Calculated properties

Task: estimate the DFT (r2SCAN) result for cubic Co3Al3Si4 (Im-3m).
Answer: plasma frequency 3.44 eV, rms Fermi velocity 4.84 ×10⁵ m/s and resistivity times mean free path 20.9 ×10⁻¹⁶ Ω m²

Task: estimate the hybrid DFT (HSE06) result for orthorhombic ZnV2S4 (Ima2).
Answer: calculated band gap 1.4 eV